Simulation summary

Formula & Symmetry & System & Theory & Remark & Result \\
\hline
Ni3Sn2Sb2(001) surface & C2/m & 10.2 Å thick layer & DFT-PBEsol & - & average DOS within approximately ±0.2 eV of the Fermi level 0.479 states/eV per atom \\
TiSnS4(110) surface & Imma & 7.6 Å thick layer & DFT (LDA) & doubtful: the cells may differ in a second way, such as a distortion that only some of them made, so their differences needn't come from the stated change & calculated direct band gap 0.454 eV \\